Calculated properties

rhombohedral TcAg₂Zn (R3̄m) was studied in DFT (r2SCAN), where its net spin moment equals 0.00 Bohr magnetons per atom.

triclinic Hf₆Ge (P1) was studied in DFT (r2SCAN), where its net spin moment equals 0.00 Bohr magnetons per atom.

monoclinic La₃Zr₅Ta₂ (Pm) was studied in DFT (r2SCAN) (remark: the magnetic order is undecided), where its net spin moment equals 0.00 Bohr magnetons per atom.

orthorhombic Cs₄Ag₂VPS₈ (F222) was studied in hybrid DFT (HSE06), where its net spin moment equals 0.00 Bohr magnetons per atom.